Simulation summary

[PBEsol on HSE06 geometries] HfO2/SiO2 on a (001)-oriented silicon substrate, model's 10 Si atoms bonded to two O and two Si in the Si in a stack (remark: atoms' shifts narrowly missed their lab check; one small model of the interface; the frozen core made Si's shifts 12% too large in test molecules): mean initial-state Si 2p binding-energy shift (relative to the mean line inside the Si) = 0.92 eV, lowest initial-state Si 2p binding-energy shift (relative to the mean line inside the Si) = 0.68 eV, highest initial-state Si 2p binding-energy shift (relative to the mean line inside the Si) = 1.19 eV